First-principles data

P-precovered Ir(111) (5.0 P per nm²) with adsorbed IrH(PF₃)₄, 1.61 nm² of surface per periodic cell by rev-vdW-DF2 => maximum Ir–P bond distance in the adsorbate 2.25 Å, maximum F–P bond distance in the adsorbate 1.58 Å, Ir–H bond distance in the adsorbate 1.64 Å